Computed values

1. a shorted capacitor of polar (Pca21) Hf0.5Zr0.5O2 (001) between Si-ended CoSi2(001) electrodes, 8 cation planes thick, ordered alloy, fluorite-type CoSi2 strained to fit the film, abrupt single-domain model, polarization counted from cubic fluorite, with 1/2 O removed for each outermost cation at its top interface, polarized away from the top interface, planes counted from the interface that the polarization points away from: r2SCAN+rVV10 (remark: not checked against measurements; the electrode is strained by up to 5.1%) PDOS of cation plane 1 at the Fermi level 0.11 per eV per cation, PDOS of cation plane 2 at the Fermi level 0.014 per eV per cation, PDOS of cation plane 3 at the Fermi level 0.00048 per eV per cation, PDOS of cation plane 4 at the Fermi level 2.5e-05 per eV per cation, PDOS of cation plane 5 at the Fermi level 3.1e-05 per eV per cation, PDOS of cation plane 6 at the Fermi level 0.00040 per eV per cation